We ran r2SCAN+rVV10 on the reaction O-H* + O-SiH2(NEt2)* → (O)2SiH2* + HNEt2 (later ligand exchange; following O-H* + SiH2(NEt2)2 → O-SiH2(NEt2)* + HNEt2; the grafted Si is bonded to one O of the surface) on hydroxylated alpha-Al2O3 (0001) surface with 15.3 bridging OH groups per square nanometre (1.37 nm² cell) (remark: not checked against measurements) and found that its reaction energy to separated products at the most favourable site found is 0.53 eV and its energy change of reaction up to the adsorbed products is 0.49 eV.
We ran DFT (r2SCAN) on W in Im-3m (under a constant hydrostatic pressure of 4 GPa) and found that its lattice parameter along the a axis is 3.154 Å. As measured, W (bcc, Im-3m) at ambient pressure has a = 3.16 Å (pyrolytic deposit).
When P substituting for Sc in an off-center position in Al3Sc in Pm-3m is calculated with RPBE + defect scattering theory (remark: not checked against measurements), the residual resistivity increase per at.% of defects, dilute limit is 16.2 μΩ cm per at.%.
We ran DFT-LDA on Zn-doped polar orthorhombic Hf0.5Zr0.5O2 (Pca2₁) with Zn on 3.12% of cation sites and charge-compensating vacancies on 1.56% of O sites ((111) film at -2% biaxial strain, one quasi-random Zr16Hf15ZnO63 cell) (remark: not checked against measurements) and found that its unit-cell edge length a is 5.149 Å, its unit-cell edge b is 4.968 Å and its c-axis lattice constant is 4.994 Å.
When gaseous SiCl3(NEt2) (name: trichloro(diethylamino)silane) is calculated with B2GP-PLYP-D3(BJ)//ωB97X-D3(BJ) (remark: not checked against measurements), the vertical ionisation energy (VIE) is 8.89 eV, the adiabatic IP is 8.36 eV, the EA (adiabatic) is 0.14 eV and the E(neutral) − E(anion) at the anion's equilibrium geometry is 2.29 eV.
We ran r2SCAN+rVV10 on the reaction O-H* + O-InMe2* → (O)2InMe* + CH4 (later ligand exchange; following O-H* + InMe3 → O-InMe2* + CH4; the grafted In is bonded to one O of the surface) on a-SiO2 surface, OH coverage 4.1 nm⁻² (1.45 nm² cell) (remark: not checked against measurements; one patch of a glass that a learned potential made) and found that its reaction energy to the separated products is -0.17 eV and its energy change of reaction up to the adsorbed products is -0.05 eV.
We ran DFT (r2SCAN) on an O atom (bonded to 2 In and 1 Zn; 2.71 Å from the defect) at an O vacancy holding one H (charge +1; as H on metal; the missing O was bonded to 1 Ga and 3 Zn; nearest metals Ga at 1.8 Å, Zn at 2.1 Å, Zn at 2.3 Å, Zn at 2.8 Å and Zn at 2.9 Å) in amorphous phase of InGaZnO4 (270 K/ps quench) (remark: not checked against measurements; a learned potential made the glass; without the cell's charged background, about 0.2 eV higher per unit of positive charge; with the core hole its sign may differ) and found that its initial-state contribution to the O 1s binding energy shift from the average over O atoms in the defect-free film is -0.36 eV and its change in the atom's initial-state O 1s binding energy on introducing the defect is 0.04 eV.
When the electron-attachment-induced cleavage of vapor-phase AsOBr3 into neutral AsOBr2 and the atomic bromine anion is calculated with ωB97M-V//ωB97X-D3(BJ) (remark: not checked against measurements), the thermodynamic threshold energy at 0 K is -1.14 eV.